When the gas-phase dissociative ionization e⁻ + Mg(OH)(acac) → Mg(acac) + OH⁺ + 2 e⁻ (acac: acetylacetonato) is calculated with r2SCAN-D4//ωB97X-D3(BJ) (remark: not checked against measurements), the thermodynamic threshold energy at 0 K is 17.71 eV.